| compound | symmetry | method | result |
|---|---|---|---|
| tetragonal Ca2H5Pd2 | P4/mmm, No. 123 | r²SCAN+rVV10 | spin polarisation of the current, negative for the minority spin 0.0 %; root-mean-square Fermi velocity 8.12 10⁵ m/s; lowest plasma frequency of any direction 2.84 eV; resistivity times mean free path 17.8 10⁻¹⁶ Ω m²; resistivity times mean free path, along the best axis 14.6 10⁻¹⁶ Ω m²; resistivity times mean free path, along the worst axis 31.4 10⁻¹⁶ Ω m² |
| Y3Pt4 | R-3 | r2SCAN meta-GGA | spin polarisation of the current, negative for the minority spin 0.0 %; lowest plasma frequency of any direction 2.73 eV; highest plasma frequency of any direction 3.08 eV; resistivity times mean free path 27.9 10⁻¹⁶ Ω m²; resistivity times mean free path, along the best axis 24.4 10⁻¹⁶ Ω m²; resistivity times mean free path, along the worst axis 30.1 10⁻¹⁶ Ω m² |
| hexagonal Ag3Ca2Pb3Y | P-6m2, No. 187 | DFT (PBEsol) | spin polarisation of the current, negative for the minority spin 0.0 % |
| trigonal B2MoRh2 | P31, No. 144 | r2SCAN meta-GGA | spin polarisation of the current, negative for the minority spin 0.0 %; lowest plasma frequency of any direction 1.56 eV; highest plasma frequency of any direction 1.59 eV; resistivity times mean free path 30.7 10⁻¹⁶ Ω m²; resistivity times mean free path, along the best axis 30.7 10⁻¹⁶ Ω m²; resistivity times mean free path, along the worst axis 30.8 10⁻¹⁶ Ω m² |